First-principles data

Task: estimate the HSE result for tetragonal CaScPb₆ (P4/mmm) (remark: doubtful).
Answer: electronic DOS in a window of about ±0.2 eV centered on the Fermi energy 0.493 states/eV per atom

Task: estimate the LAK result for rhombohedral Ta₃Fe₅ (R32).
Answer: electronic DOS in a window of about ±0.2 eV centered on the Fermi energy 0.634 states/eV per atom, spin polarization near the Fermi level -18.93 % and highest spin magnetic moment among all atomic sites 2.590 μB

Task: estimate the r²SCAN result for CaRhCoSnSi (Imm2).
Answer: electronic DOS in a window of about ±0.2 eV centered on the Fermi energy 0.351 states/eV per atom

Task: estimate the GGA-PBEsol result for Zr6PdSe2 (P-62m) (at 10 GPa).
Answer: electronic DOS in a window of about ±0.2 eV centered on the Fermi energy 0.550 states/eV per atom

Task: estimate the MS2 result for hexagonal CoCN₂ (P6₃/mmc).
Answer: electronic DOS in a window of about ±0.2 eV centered on the Fermi energy 0.332 states/eV per atom

Task: estimate the r²SCAN result for rhombohedral Cu₃AuSn₆ (R3̄m).
Answer: electronic DOS in a window of about ±0.2 eV centered on the Fermi energy 0.389 states/eV per atom

Q: What does GGA-PBEsol give for tetragonal ZrTi₂N₃ (I4/mmm) (-0.75% uniaxial strain along [110])?
A: The electronic DOS in a window of about ±0.2 eV centered on the Fermi energy is 0.382 states/eV per atom, the E(ε) − E(0) is 0.987 meV/atom and the axial stress under uniaxial loading (tensile positive) is -4.104 GPa.

Task: estimate the DFT-LDA result for orthorhombic MgCu₂ZnO₄ (Pmm2).
Answer: electronic DOS in a window of about ±0.2 eV centered on the Fermi energy 0.388 states/eV per atom and highest spin magnetic moment among all atomic sites 0.000 μB

Q: What does GGA-PBEsol give for tetragonal Mn₂FePtCo₂ (P4mm)?
A: The electronic DOS in a window of about ±0.2 eV centered on the Fermi energy is 0.824 states/eV per atom, the spin polarization near the Fermi level is 16.53 %, the highest spin magnetic moment among all atomic sites is 3.330 μB, the MAE (positive for easy axis) is 0.368 meV/atom, the magnetocrystalline anisotropy energy density (positive for an easy axis) is 4.859 MJ/m³ and the orbital contribution to the magnetic moment of the most magnetic element is 0.017 μB.

Q: What does rSCAN give for monoclinic AgCu₂Al (Pm) (-1.2% uniaxial strain along [010])?
A: The electronic DOS in a window of about ±0.2 eV centered on the Fermi energy is 0.264 states/eV per atom.

Task: estimate the r²SCAN result for rhombohedral RuIr₂AgCu₄ (R3̄m).
Answer: electronic DOS in a window of about ±0.2 eV centered on the Fermi energy 1.146 states/eV per atom

Q: What does MS-B86bl give for monoclinic Si₇C (Pm)?
A: The electronic DOS in a window of about ±0.2 eV centered on the Fermi energy is 0.047 states/eV per atom.

Q: What does AM05 give for monoclinic InGa₂AlP₂N₂ (P2) (-1% uniaxial strain along [010])?
A: The electronic DOS in a window of about ±0.2 eV centered on the Fermi energy is 0.061 states/eV per atom.

Task: estimate the DFT-LDA result for tetragonal MgRuCo₂C (P4/mmm) (+3% biaxial strain in the (001) plane).
Answer: electronic DOS in a window of about ±0.2 eV centered on the Fermi energy 1.068 states/eV per atom, spin polarization near the Fermi level -49.11 %, highest spin magnetic moment among all atomic sites 0.800 μB, MAE (positive for easy axis) -0.042 meV/atom, magnetocrystalline anisotropy energy density (positive for an easy axis) -0.582 MJ/m³ and orbital contribution to the magnetic moment of the most magnetic element 0.023 μB

Task: estimate the r²SCAN result for tetragonal ScZr₄Tl₅ (P4/mmm) (remark: doubtful: the cells may be in different spin or electronic states, so their differences needn't come from the stated change).
Answer: electronic DOS in a window of about ±0.2 eV centered on the Fermi energy 0.662 states/eV per atom

Q: What does r²SCAN give for InAsSTe2 (Imm2) (on the lattice of InSbSTe2) (remark: doubtful)?
A: The electronic DOS in a window of about ±0.2 eV centered on the Fermi energy is 0.449 states/eV per atom.